Compound, Symmetry, Case, Method, Remark, Result
PtAl2 (platinum dialuminide), "Fm-3m, no. 225", "fluorite-type structure, in compression along [111], other stresses relaxed", DFT (r2SCAN), past the first instability in r2SCAN, relative volume change at 8% compressive strain -2.8 %; relative volume change at 10% compressive strain -3.6 %; relative volume change at 12% compressive strain -4.5 %; relative volume change at 14% compressive strain -5.4 %; relative volume change at 16% compressive strain -6.4 %; relative volume change at 18% compressive strain -7.4 %
OH-terminated monoclinic HfO2(001) (7.6 bridging OH nm⁻²), -, "band of the antisymmetric Hf-O stretch of OH bonded to two Hf (mixed with the symmetric Hf-O stretch of OH bonded to two Hf; 2 modes per cell) at the reacting site before the step O-H* + HfCl4 → O-HfCl3* + HCl, 1.1 nm² cell", r2SCAN+rVV10, -, avg. bond length (stretching bonds) 2.151 angstrom; Cartesian IFC between the bonded atoms in the bond direction 5.0 eV/Å²
C_i near the SiO2/4H-SiC(1-100) interface, -, "0.6 Å into the amorphous SiO2 from interface 2, bonded to 1 C + 1 O at charge +2, bonded to 1 C + 2 Si at charge -2", hybrid DFT (HSE06), one site in one model; this method missed its lab check, "C-13 Fermi contact hyperfine constant A_iso of the most spin-polarized atom, charge state +1 452.4 MHz"
4H-silicon carbide, "P6_3mc, no. 186", "Ti–C complex (Ti_Si–C_Si), in its lowest form at each charge", DFT (r2SCAN), not checked against measurements, "defect relaxation volume in charge state -1 at EF = E_VBM -3.2 Å³; relaxation volume at charge -1, Fermi level at the bottom of the conduction band -3.5 Å³; strain derivative of the defect formation energy, dE_f/dε, for biaxial tension in the (001) plane, q = -1, EF at the VBM 45 meV/%; lowest slope of formation energy vs. tensile strain among defect orientations, uniaxial stress along [100], charge -1, Fermi level at the valence band maximum -23 meV/%; maximum strain derivative of the defect formation energy over orientations, uniaxial tension along [100], charge state -1, Fermi level at the VBM 39 meV/%"
diamond cubic silicon, -, "Zn–C complex (Zn_Si–C_Si), in its lowest form at each charge", DFT (r2SCAN), -, "lowest eigenvalue of the elastic dipole tensor in charge state -2, with the Fermi level at the VBM (positive for lattice expansion) -14.6 eV; intermediate principal value of the force dipole tensor (elastic dipole, positive for dilation of the crystal) in the -2 charge state, EF at the valence band top -14.6 eV; most positive principal value of the elastic dipole tensor for charge state -2, Fermi level pinned at the VBM (positive for an expansive defect) -12.5 eV"
"indium zinc oxide (amorphous, 1 In per 1 Zn)", -, "O atom (neighbours Zn at 1.96 Å (which has 4 O), Zn at 2.02 Å (4 O), In at 2.24 Å (5 O), In at 2.26 Å (6 O)), defect-free, quenched sample 6, 1 eV broadening, energy scale calibrated to ZnO's measured peak", r2SCAN with half a core hole, such values missed their lab check; a learned potential made the glass, "leading-edge position of the O K-edge XAS at σ_abs = 0.25 Mb 531.75 eV; O K-edge absorption centroid position in the 528–548 eV window 538.39 eV; 1st peak energy in O K-XANES (of 3 peaks) 534.2 eV; E_peak (O K-edge XAS, 2nd of 3 peaks) 536.0 eV; O K-edge absorption peak energy (3rd of 3 peaks) 537.9 eV"
[NbOBr(OH)2(H2O)2](aq), -, "distorted octahedral, singlet", ωB97M-V/SMD//B3LYP-D4 with no outer waters, -, "highest occupied MO energy -9.890 eV; LUMO energy level (E_LUMO, potentially a diffuse state) 0.433 eV; solvation energy ΔE_solv in implicit solvent -141.5 kJ/mol; dipole moment 12.66 D"
zinc-blende gallium arsenide, -, "Si–S complex (Si_As–S_As), charge 0, atom: S with 4 Ga at 2.46 to 2.54 Å, part of the defect", DFT (r2SCAN), -, ground-state Bader charge of S -0.87 e
V_Ga near the interface of Al2SiO5 with the (0001) face of GaN, -, "0.8 Å into the GaN from interface 1, the Ga face, (0001), of GaN against Al2SiO5, at a site bonded to 3 N + 1 O", HISS, one site in one model; the defect moves or rebonds away from this site; includes a wider rearrangement of the stack; not converged with the cell's size; the same calculation in HSE06 missed its lab check, U_eff = E(q+1) + E(q−1) − 2E(q) at q = +3 1.19 eV; U_eff = E(q+1) + E(q−1) − 2E(q) at q = +2 -0.19 eV
ScCp3 adsorbed on Al/Sc-terminated Al3Sc(111) precovered with 10.3 Sc per nm², -, 2.03 nm² cell, RPBE//rev-vdW-DF2, the same calculation in rev-vdW-DF2 missed its lab check on clean surfaces; an adsorbed state may be short-lived; it may split as it lands; it binds differently on the clean surface, shift in adsorption energy vs. the clean surface (positive if weaker) -0.57 eV
the reaction Al(CH3)2Cl* → Al(CH3)2* + Cl* on Al/Co-terminated CoAl(110) precovered with 6.6 CH3 per nm², -, 0.91 nm² cell, harmonic transition-state theory on RPBE//rev-vdW-DF2, "the barrier may be too high, as the path starts above the reactants' lowest state; the saddle has no imaginary mode on a rigid slab; the layer rearranges into a higher form than its reference, and a lower one may exist; any barrier to entering the layer is left out", "log10 of the reactive sticking probability at 300 °C, assuming no blocking by the layer -24.7"
reaction Ni(CH2CHCH2)(Cp)* → Ni(CH2CHCH2)* + (Cp)* on Ni-terminated δ-Ni2Si(100) (axes b < a < c) precovered with 4.8 I per nm², -, 1.05 nm² cell, r2SCAN+rVV10//rev-vdW-DF2, "the same calculation in rev-vdW-DF2 missed its lab check on clean surfaces' barriers; the layer rearranges into a higher form than its reference, and a lower one may exist", activation barrier relative to the adsorbed reactant 1.01 eV; transition-state energy referenced to the vapor-phase reactant 0.02 eV